Simulation summary

non-crystalline Si3N4 with 4.3 surface NH2 and 4.3 surface NH per square nanometer, reaction N-H* + AlMe2(OiPr) → N-AlMe2* + iPrOH (AlMe2(OiPr) = isopropoxodimethylaluminium), 1.16 nm² cell, gas at 10 Pa; transition-state theory on HSE06-D3(BJ)//r2SCAN+rVV10 (remark: r2SCAN+rVV10 missed its lab check on sticking probabilities; a lower path may exist; its edge-sharing tetrahedra may be unusually reactive; one patch of a glass that a learned potential made; the slab has a lower form); log10 of the net rate per site in s⁻¹ at 150 °C, ignoring competing reactions: 3.7; log10 of the net rate per site in s⁻¹ at 250 °C, ignoring competing reactions: 4.3; log10 of the net rate per site in s⁻¹ at 350 °C, ignoring competing reactions: 4.3; log10 of the net rate per site in s⁻¹ at 450 °C, ignoring competing reactions: 4.3
amorphous SiO2 with 4.1 OH per nm², reaction O-H* + Ru(dmbd)(CO)3 → O-Ru(CO)3(dmbd·H)* (Ru(dmbd)(CO)3 = tricarbonyl(2,3-dimethylbutadiene)ruthenium) at a full inhibitor layer of bis(dimethylamino)dimethylsilane (bound by SiMe2(NMe2)2 + H* → SiC4H12N* + C2H7N; 2.1 per nm²), 1.45 nm² cell, gas at 10 Pa; transition-state theory on r2SCAN+rVV10 (remark: not checked against measurements; one patch of a glass that a learned potential made; the product can fall back, so it assumes a further step that takes 1 s; the slab has a lower form; with estimated vibrations); log10 of the net rate per site in s⁻¹ at 150 °C, ignoring competing reactions: -27.6; log10 of the net rate per site in s⁻¹ at 250 °C, ignoring competing reactions: -23.1; log10 of the net rate per site in s⁻¹ at 350 °C, ignoring competing reactions: -21.3